Computed values

PbMnWO₆ (space group P312, No. 149), cell parameters taken from BaMnWO₆ by HSE06 -> maximum spin magnetic moment on a single atom 2.986 μB
MnHg₃Se₄ (space group P4̄3m, No. 215), (111) in-plane biaxial strain of +1%, no out-of-plane cell relaxation by HSE06 -> maximum spin magnetic moment on a single atom 4.454 μB
eriochalcite (H₄CuO₂Cl₂), at 7.5 gigapascals by PBEsol+D3(BJ) -> maximum spin magnetic moment on a single atom 0.599 μB
Re3S3SeTe2 (space group Cm) by TM -> maximum spin magnetic moment on a single atom 0.498 μB
CuSnGeO₅ (space group C2/c, No. 15) by vdW-DF-cx -> maximum spin magnetic moment on a single atom 0.578 μB
MnTcF₆ (space group Fm3̄m, No. 225), ferromagnetic order by TASK -> maximum spin magnetic moment on a single atom 4.683 μB
NiBiF₅ (space group C2/c, No. 15), moments alternating up-down-up-down by PBEsol -> maximum spin magnetic moment on a single atom 1.625 μB, relative energy E_rel (ferromagnetic start = 0) -42.05 meV per Ni atom
H4MnO2Cl2 (space group C2/m), -1.5% uniaxial strain along [001] by mBJ (remark: not the ground state) -> maximum spin magnetic moment on a single atom 4.530 μB
Mo2VS4Se2 (space group P3m1) by sX-LDA -> maximum spin magnetic moment on a single atom 1.909 μB
CdRhF₆ (space group R3̄, No. 148) by HSE06 -> maximum spin magnetic moment on a single atom 0.799 μB
VTe (space group Cmcm, No. 63), (001) in-plane biaxial strain of +2%, no out-of-plane cell relaxation by HSE12s -> maximum spin magnetic moment on a single atom 2.542 μB
Sr₂CaRuO₆ (space group I4/m, No. 87), under biaxial strain of -2.4% in the (001) plane by HSE12s -> maximum spin magnetic moment on a single atom 1.224 μB, energy relative to the unstrained structure 12.09 meV atom⁻¹, average in-plane stress (σxx + σyy)/2 (tensile > 0) -6.306 GPa
murdochite-type Mg₆MnO₈, -0.5% strain applied along the [001] axis by PBEsol+SOC -> maximum spin magnetic moment on a single atom 2.744 μB, maximum absolute site-resolved orbital moment m_orb 0.017 μB
CaTiBr₅ (space group C2/c, No. 15) by N12 -> maximum spin magnetic moment on a single atom 0.871 μB
GdCN₂F (space group Cmcm, No. 63), cell parameters taken from LaCN₂F by PBEsol -> maximum spin magnetic moment on a single atom 6.793 μB
MgFeCu₂N (space group P4/mmm, No. 123) by PBEsol (remark: doubtful: two programs disagree under PBEsol) -> maximum spin magnetic moment on a single atom 1.536 μB
Pu₂O₂S (space group P3̄m1, No. 164), +2.4% strain applied along the [0001] axis by r²SCAN -> maximum spin magnetic moment on a single atom 4.953 μB, energy relative to the unstrained structure 4.285 meV atom⁻¹, uniaxial normal stress (compression negative) 3.389 GPa
CdCr₂VO₆ (space group R3, No. 146) by HSE06 -> maximum spin magnetic moment on a single atom 2.898 μB
VSn₂PtSe₈ (space group P3m1, No. 156), +0.8% strain applied along the [0001] axis by HSE06 -> maximum spin magnetic moment on a single atom 1.533 μB
Cr₄SnS₈ (space group F4̄3m, No. 216), parallel spins by r²SCAN -> maximum spin magnetic moment on a single atom 3.063 μB
MgCe₂FeO₆ (space group C2/m, No. 12), at 6 gigapascals by PBEsol (remark: doubtful) -> maximum spin magnetic moment on a single atom 0.000 μB, DOS near EF (about ±0.2 eV) 1.145 states/eV per atom, spin polarisation near the Fermi level -78.71 %
Rb2UBr6 (space group Fm-3m), +4.5% biaxial strain in the (001) plane by PBEsol+SOC -> maximum spin magnetic moment on a single atom 1.659 μB, maximum absolute site-resolved orbital moment m_orb 3.396 μB
Rb2MnCl6 (space group Fm-3m), spins up-up-down-down by BEEF-vdW -> maximum spin magnetic moment on a single atom 2.879 μB, energy difference ΔE with respect to the FM-initialised solution -3.909 meV per Mn atom
MoO₂ (space group Fm3̄m, No. 225) by r²SCAN -> maximum spin magnetic moment on a single atom 1.827 μB, ΔE (vs. Pa3̄ phase) -51.93 meV atom⁻¹
Co₂Pt (space group Cmcm, No. 63), spin spiral with a rotation angle of 90° by r²SCAN -> maximum spin magnetic moment on a single atom 1.986 μB, ΔE with respect to the parallel-spin start 230.6 meV per Co atom
CoGe₂F₆ (space group P1̄, No. 2), cell parameters taken from CrGe₂F₆ by rev-vdW-DF2 -> maximum spin magnetic moment on a single atom 2.681 μB
Cr2OSBr2 (space group Pmmn), at 1 GPa by LDA -> maximum spin magnetic moment on a single atom 3.258 μB
Cs₃MoO₈ (space group I4̄2m, No. 121) by r²SCAN -> maximum spin magnetic moment on a single atom 0.913 μB, median optical excitation energy 10.06 eV
NiVO₄ (space group P2/c, No. 13) by HSE06 -> maximum spin magnetic moment on a single atom 0.952 μB
Al₂CuInO₅ (space group P3m1, No. 156), cell parameters taken from Sc₂CuInO₅ by HSE06 (remark: doubtful: the k-mesh, or the interpolation on it, may be too coarse) -> maximum spin magnetic moment on a single atom 0.045 μB
MnB2SiO6 (space group R-3) by PBEsol+SOC -> maximum spin magnetic moment on a single atom 4.525 μB, maximum absolute site-resolved orbital moment m_orb 0.000 μB
γ-MnS (space group P63mc) by HSE12s (remark: not the ground state) -> maximum spin magnetic moment on a single atom 4.576 μB; vs measured: ordered moment 5 μB (wurtzite, for Mn)